Calculated properties

NiPdSi (space group P-62m)
functional: DFT (r2SCAN)
plasma energy ħω_p along a: 3.6 eV
ħω_p,c: 4.1 eV